Calculated properties

According to DFT (PBEsol), Y₃AsS₂ [P-3m1, No. 164] (wavelength: 633, thickness: 200) has a least plasma energy over polarisations of 4.65 eV, a ratio of the second-greatest to the greatest of the three principal plasma energies of 1, a reflectance at 633 nm of 19 %, a plasmonic quality −ε1/ε2 at 633 nm of 0.00, a lightness L* of 53 and a redness a* of -1.
At the r2SCAN meta-GGA level, Ba2PdO4 [I4/mmm] shows a least plasma energy over polarisations of 0.50 eV, a share of sunlight that a flat surface absorbs of 66 % and a transmittance of daylight through a film 200 nm thick of 4 %.
According to r2SCAN+rVV10, RbAuC₄ [Pmma, No. 51] has a least plasma energy over polarisations of 0.30 eV, a share of sunlight that a flat surface absorbs of 70 %, a plasmonic quality −ε1/ε2 at 1064 nm of 0.00, a reflectance at 1064 nm of 38 %, a transmittance of daylight through a film 10 nm thick of 70 % and a contrast of the reflectance between polarisations at 1064 nm of 43 points.
At the r2SCAN meta-GGA level, SrTl [Pm-3m] (wavelength: 633, thickness: 10) shows a least plasma energy over polarisations of 5.92 eV, an energy of the lowest plasmon of 7.26 eV, a width of the clear window above the lowest plasmon of 0.00 eV, a reflectance at 633 nm of 71 %, a plasmonic quality −ε1/ε2 at 633 nm of 1.18 and a lightness L* of 82.
According to r2SCAN+rVV10, Li₇F [R-3m, No. 166] (wavelength: 633, thickness: 10) has a least plasma energy over polarisations of 0.23 eV, a reflectance at 633 nm of 97 %, a plasmonic quality −ε1/ε2 at 633 nm of 18.08, a lightness L* of 97, a redness a* of -3 and a yellowness b* of 13.
At the r2SCAN meta-GGA level, Sr₂N [R-3m, No. 166] shows a least plasma energy over polarisations of 0.95 eV, a share of sunlight that a flat surface absorbs of 69 % and a transmittance of daylight through a film 200 nm thick of 2 %.
According to r2SCAN meta-GGA, Li₂NiGe₃ [P6₃/mmc, No. 194] (wavelength: 155, thickness: 10) has a least plasma energy over polarisations of 3.84 eV, a ratio of the second-greatest to the greatest of the three principal plasma energies of 1, a reflectance at 155 nm of 54 %, a plasmonic quality −ε1/ε2 at 155 nm of 0.94, a lightness L* of 84 and a redness a* of 0.00.
At the DFT (PBEsol) level, BaPd2P2 [I4/mmm] (wavelength: 633, thickness: 10) shows a least plasma energy over polarisations of 3.35 eV, a ratio of the second-greatest to the greatest of the three principal plasma energies of 1, a reflectance at 633 nm of 46 %, a plasmonic quality −ε1/ε2 at 633 nm of 0.30, a lightness L* of 66 and a redness a* of 6.
According to r2SCAN meta-GGA, Cs2Au [Cmcm] has a least plasma energy over polarisations of 1.37 eV, a share of sunlight that a flat surface absorbs of 75 %, a transmittance of daylight through a film 200 nm thick of 14 % and a ratio of the second-greatest to the greatest of the three principal plasma energies of 0.94.
At the DFT (PBEsol) level, Al6Si4Sb [R-3c] (wavelength: 350, thickness: 10) shows a least plasma energy over polarisations of 5.66 eV, a ratio of the second-greatest to the greatest of the three principal plasma energies of 0.94, a reflectance at 350 nm of 86 %, a plasmonic quality −ε1/ε2 at 350 nm of 2.79, a lightness L* of 95 and a redness a* of 0.00.
At the r2SCAN meta-GGA level, CaIn₃ [Pm-3m, No. 221] (wavelength: 532, thickness: 10) shows a least plasma energy over polarisations of 7.36 eV, a ratio of the second-greatest to the greatest of the three principal plasma energies of 1, a reflectance at 532 nm of 85 %, a plasmonic quality −ε1/ε2 at 532 nm of 2.30, a lightness L* of 94 and a redness a* of 0.00.
At the r2SCAN+rVV10 level, Cs₄Te₂Cl₃ [I4/mmm, No. 139] shows a least plasma energy over polarisations of 0.00 eV, a share of sunlight that a flat surface absorbs of 44 %, a plasmonic quality −ε1/ε2 at 633 nm of 3.33, a reflectance at 633 nm of 63 % and a share of daylight that a film 10 nm thick passes of 97 %.
At the r2SCAN meta-GGA level, ZrCuSiP [P4/nmm, No. 129] (wavelength: 633, thickness: 10) shows a least plasma energy over polarisations of 2.20 eV, a reflectance at 633 nm of 49 %, a plasmonic quality −ε1/ε2 at 633 nm of 0.00, a lightness L* of 75, a redness a* of -1 and a yellowness b* of 3.
According to r2SCAN+rVV10, KCu₂S₂ [Pnma, No. 62] has a least plasma energy over polarisations of 1.45 eV, a share of sunlight that a flat surface absorbs of 64 %, a plasmonic quality −ε1/ε2 at 1064 nm of 1.78, a reflectance at 1064 nm of 75 %, a transmittance of daylight through a film 10 nm thick of 87 % and a contrast of the reflectance between polarisations at 1064 nm of 13 points.
According to DFT (PBEsol), VMoRuGa [F-43m, No. 216] (wavelength: 633, thickness: 10) has a least plasma energy over polarisations of 4.31 eV, a reflectance at 633 nm of 65 %, a plasmonic quality −ε1/ε2 at 633 nm of 0.00, a lightness L* of 82, a redness a* of 8 and a yellowness b* of -7.
At the r2SCAN meta-GGA level, ScO [Fm-3m, No. 225] shows a least plasma energy over polarisations of 7.74 eV, a share of sunlight that a flat surface absorbs of 9 % and a transmittance of daylight through a film 200 nm thick of 0.0 %.
At the r2SCAN meta-GGA level, HgZn4Cl6 [P-4m2] (wavelength: 633, thickness: 10) shows a least plasma energy over polarisations of 0.01 eV, a ratio of the second-greatest to the greatest of the three principal plasma energies of 1, a width of the clear window above the lowest plasmon of 3.08 eV, a reflectance at 633 nm of 52 %, a plasmonic quality −ε1/ε2 at 633 nm of 1.68 and a lightness L* of 75.
At the DFT (PBEsol) level, Lu₂YS₄ [Cmmm, No. 65] (wavelength: 633, thickness: 10) shows a least plasma energy over polarisations of 3.67 eV, a width of the clear window above the lowest plasmon of 0.99 eV, a reflectance at 633 nm of 12 %, a plasmonic quality −ε1/ε2 at 633 nm of 0.00, a lightness L* of 49 and a redness a* of -3.
At the DFT (PBEsol) level, Pt₄Ge [Cmmm, No. 65] (wavelength: 800, thickness: 10) shows a least plasma energy over polarisations of 6.13 eV, a ratio of the second-greatest to the greatest of the three principal plasma energies of 0.95, a reflectance at 800 nm of 67 %, a plasmonic quality −ε1/ε2 at 800 nm of 0.53, a lightness L* of 79 and a redness a* of 4.
According to r2SCAN meta-GGA, Nb₆RuPd [Pm-3, No. 200] (wavelength: 633, thickness: 10) has a least plasma energy over polarisations of 3.74 eV, a reflectance at 633 nm of 70 %, a plasmonic quality −ε1/ε2 at 633 nm of 0.32, a lightness L* of 86, a redness a* of 0.00 and a yellowness b* of 2.
At the DFT (PBE) level, SrSn₃Sb₄ [Pm-3m, No. 221] (wavelength: 633, thickness: 10) shows a least plasma energy over polarisations of 4.84 eV, a reflectance at 633 nm of 83 %, a plasmonic quality −ε1/ε2 at 633 nm of 1.78, a lightness L* of 93, a redness a* of -1 and a yellowness b* of 5.
At the r2SCAN+rVV10 level, Li₂SbBr₄ [I4/mmm, No. 139] shows a least plasma energy over polarisations of 0.16 eV, a share of sunlight that a flat surface absorbs of 42 %, a plasmonic quality −ε1/ε2 at 633 nm of 2.24 and a reflectance at 633 nm of 66 %.
According to DFT (PBEsol), T2-W₅SiB₂ (wavelength: 633, thickness: 10) has a least plasma energy over polarisations of 5.09 eV, a ratio of the second-greatest to the greatest of the three principal plasma energies of 0.97, a reflectance at 633 nm of 67 %, a plasmonic quality −ε1/ε2 at 633 nm of 0.57, a lightness L* of 82 and a redness a* of 3.
At the DFT (PBEsol) level, PtAlGe [Pnma] (wavelength: 633, thickness: 10) shows a least plasma energy over polarisations of 5.16 eV, a reflectance at 633 nm of 56 %, a plasmonic quality −ε1/ε2 at 633 nm of 0.44, a lightness L* of 75, a redness a* of 5 and a yellowness b* of 4.